Computed values

Task: estimate the r2SCAN result for ordered Sr0.5Ca0.5Te3 (P-4).
Answer: lowest zone-centre optic mode frequency (negative when imaginary) 24.05 cm-1

Task: estimate the HSE06 result for Pt4Ge (Cmmm).
Answer: average volume per atom 16 A^3/atom